When the gas-phase dissociative ionization e⁻ + Zr(MeCp)2Me → Zr(MeCp)2 + CH3⁺ + 2 e⁻ is calculated with ωB97M-V//ωB97X-D3(BJ) (remark: not checked against measurements), the thermochemical threshold energy at 0 K is 12.76 eV. When the reaction GaOCl(g) + e⁻ → GaO⁻(g) + Cl(g) is calculated with r2SCAN-D4//ωB97X-D3(BJ) (remark: not checked against measurements), the thermochemical threshold energy at 0 K is 1.25 eV. We ran B2GP-PLYP-D3(BJ)//ωB97X-D3(BJ) on the gas-phase dissociative electron attachment e⁻ + MoO2Cl(NEt2) → MoO2(NEt2) + Cl⁻ (remark: not checked against measurements) and found that its thermochemical threshold energy at 0 K is 1.02 eV. We ran r2SCAN-D4//ωB97X-D3(BJ) on the gas-phase ion-pair formation e⁻ + Ge2H6 → GeH2(GeH3)⁺ + H⁻ + e⁻ (remark: not checked against measurements) and found that its thermochemical threshold energy at 0 K is 10.29 eV.